Computed values

Crystal  Case  Functional  Remark  Thermodynamic threshold energy at 0 K [eV]
gas-phase dissociative ionization e⁻ + InCl2(Me-amd) → InCl2⁺ + Me-amd + 2 e⁻  Me-amd: N,N'-dimethylacetamidinato  PBE0-D3(BJ)//ωB97X-D3(BJ)  not checked against measurements  11.49